[r2SCAN+rVV10] RbSrBeBr5 (C2/c): conduction-band effective mass = 0.40 m0
[HSE06] Cu3V4S8 (Cm): conduction-band effective mass = 4.40 m0